First-principles data

compound, space group, case, theory, E_strained − E_unstrained [meV atom⁻¹], axial stress under uniaxial loading (tensile positive) [GPa]
Sr2TiSnO6, #225, "-2.4% uniaxial strain along [110], other dimensions held", rigid-ion Morse (force field), 7.077, -7.626